Compound & Space group & Case & Theory & Remark & Result \\
\hline
Pd2Ag7 & P-31m & (10-10) surface, 8.5 Å film & LDA & doubtful: it includes the strain energy of another functional's geometry & surface energy σ 1.7 J/m^2 \\
Zr3Pt2PdZn3 & P31m & neutral N interstitial, 27-atom cell & r2SCAN & - & DOS within ~0.4 eV of E$_F$ 0.552 states/eV per atom \\
monoclinic Cu$_3$Co & #12 & (010) surface plane, 7.4 Å film & HISS & - & theoretical band gap E$_g$ 0.0 eV \\
trigonal ordered Sr$_{0.5}$Ca$_{0.5}$Si$_2$ & #164 & Sc$_{Ca}$, 1 in 4 & vdW-DF-C09 & - & energy of substitution 0.4 eV \\
MnPdS2 & R-3m & (11-20) surface, 7.8 Å film & PBEsol & - & DOS within ~0.2 eV of E$_F$ 0.477 states/eV per atom; spin polarization around the Fermi energy -21.49 %; largest local spin magnetic moment μ$_{spin}$ 2.389 μB \\
Ba2AgZn7 & P-4m2 & Au substituting for Zn (site 3 of 5), 1 in 28 & r2SCAN & - & energy of substitution -0.8 eV \\
tetragonal Ga$_2$Se$_2$Te & #109 & Bi$_{Ga}$, 1 in 16 & SOGGA & doubtful: it includes the strain energy of another functional's geometry & energy of substitution 1.5 eV \\
orthorhombic Pt$_2$Pd$_4$Ge$_3$ & #38 & - & r2SCAN+SOC & doubtful: the cell and its end members may not have kept one structure & mixing energy relative to Pt$_2$Ge and Pd$_2$Ge in the P$\bar{6}$2m structure -42.77 meV per atom \\
hexagonal AlCoHf & #189 & (10$\bar{1}$0) surface plane, 11.8 Å film & BLYP & doubtful: it includes the strain energy of another functional's geometry & surface energy σ 1.6 J/m^2 \\
tetragonal Bi$_2$CuTi$_4$ & #140 & (100) surface plane, 10.5 Å film & HSE06 & doubtful: it includes the strain energy of another functional's geometry & surface energy σ 1.3 J/m^2 \\
rhombohedral Ni$_4$Pt$_3$ & #160 & - & PBEsol+DMFT & - & long-time d-shell moment in the paramagnet (maximum over sites) 0.473 μB; highest instantaneous on-site magnetic moment of the d electrons 1.068 μB \\
rhombohedral PtSrBaSi & #160 & (11$\bar{2}$0) surface plane, 10.7 Å film & r2SCAN & - & DOS within ~0.2 eV of E$_F$ 0.764 states/eV per atom \\
Y2Au2Si3 & P21/m & neutral Si vacancy (6-fold site), 28-atom cell, from the pure elements & r2SCAN & - & formation enthalpy 0.8 eV \\
monoclinic Ti$_3$SiO$_8$ & #6 & Si$_{Ti}^{×}$ (site 1 of 3), 24-atom cell & DD-r2SCANH & - & theoretical max. energy gap near E$_F$ 6.026 eV; theoretical ε(lowest unoccupied) − ε(highest occupied) 6.026 eV \\
orthorhombic ordered Cd$_{0.75}$Zn$_{0.25}$S$_{0.5}$Se$_{0.5}$ & #35 & - & r2SCAN+D4 & - & theoretical max. energy gap near E$_F$ 1.360 eV; theoretical ε(lowest unoccupied) − ε(highest occupied) 1.360 eV \\
orthorhombic CdAg$_2$GeSe$_2$Te$_2$ & #42 & - & PBEsol & - & a 8.517 angstrom; b lattice parameter 8.755 angstrom; lattice constant c 12.18 angstrom; D$_{calc}$ 5.954 g/cm^3; average nearest-neighbor distance 2.546 angstrom; shortest nearest-neighbor distance 2.427 angstrom \\
orthorhombic NiRh$_2$Cs$_2$S$_4$ & #69 & - & HSE03 & - & net spin moment 0.2 Bohr magnetons per atom \\
rhombohedral BiMgO$_3$ & #146 & Be$_{Mg}$ (site 1 of 2), 1 in 8 & r2SCAN+D3(BJ)-ATM & - & energy of substitution 2.1 eV \\
AgCu3 & - & (110) film, about 8 Å thick ({100} on the underlying cubic axes) & HSE03 & doubtful & DOS within ~0.2 eV of E$_F$ 0.303 states/eV per atom \\
trigonal IrHf$_6$Sb$_2$ & #157 & Ir$_{Hf}^{×}$ (14-fold site), 27-atom cell, from the pure elements & PBEsol & - & formation enthalpy 1.1 eV \\
Y4ZnGa3 & Imm2 & (100) surface, 4.0 Å film & r2SCAN+rVV10 & - & DOS within ~0.2 eV of E$_F$ 0.940 states/eV per atom \\
LaCo & P21/m & - & HSE06 & - & volume per atom 23 A^3/atom \\
Mg2Fe3P & R-3m & neutral Mg-on-Fe antisite, 24-atom cell, from the pure elements & LDA & not the ground state; doubtful: it includes the strain energy of another functional's geometry & formation enthalpy 0.4 eV \\
monoclinic ordered Hf$_{0.5}$Zr$_{0.5}$STe & #10 & - & MS0 & doubtful: it includes the strain energy of another functional's geometry & E$_{form}$ -1.2 eV/atom \\